DD-r²SCAN predicts that a vacancy–phosphorus defect pair (V$_{\mathrm{Si}}$–P$_{\mathrm{Si}}$) in 4H-silicon carbide (on the hexagonal site of Si and the quasi-cubic site of Si, net spin 1 μB at charge -2 and 0 μB at charge -3) (remark: such values missed their lab check) has a vertical emission energy for radiative electron capture at charge state -2 of 0.16 eV, an E$_{opt}$ (vertical), electron photoionization to the conduction band from charge -3 of 0.99 eV, a vertical emission energy for radiative capture of a hole by the defect in charge state -3 of 2.52 eV and a vertical optical ionization energy, hole to the valence band, initial charge state -2 of 3.34 eV. HISS gives Ir on Ga's site in zinc-blende GaP [F-43m] (net spin 0 μB at charge 0 and 1 μB at charge -1, in a metastable form at charge -1) (remark: the spin is unsure; such values missed their lab check) a vertical emission energy for radiative electron capture at charge state 0 of 0.97 eV, an E$_{opt}$ (vertical), electron photoionization to the conduction band from charge -1 of 1.33 eV, a vertical emission energy for radiative capture of a hole by the defect in charge state -1 of 1.21 eV and a vertical optical ionization energy, hole to the valence band, initial charge state 0 of 1.57 eV. HISS gives Ti on La's site in hexagonal La2O3 [P-3m1] (net spin 0 μB at charge +1 and 1 μB at charge 0) (remark: the host also self-traps holes; such values missed their lab check) a vertical emission energy for radiative capture of a hole by the defect in charge state 0 of 2.63 eV and a vertical optical ionization energy, hole to the valence band, initial charge state +1 of 5.87 eV. DFT (r2SCAN) predicts that substitutional molybdenum on the titanium site (Mo$_{\mathrm{Ti}}$) in rutile titania (net spin 2 μB at charge 0 and 3 μB at charge -1, in a metastable form at charge 0) (remark: depends on the cell's size; the host also self-traps holes; such energies were too low in their lab check) has a vertical emission energy for radiative capture of a hole by the defect in charge state -1 of 1.49 eV.